We ran AM05 on the neutral indium vacancy in delafossite copper indium oxide (space group R-3m) (supercell size: 28 atoms, reference: pure elements) (remark: doubtful: it includes the strain energy of another functional's geometry) and found that its formation energy is 5.35 eV.
We ran MACE-MPA-0+D3(BJ) (machine-learned potential) on a neutral O interstitial in HfZrO4 (space group P21) (24-atom cell, from the pure elements) and found that its formation energy is 1.47 eV.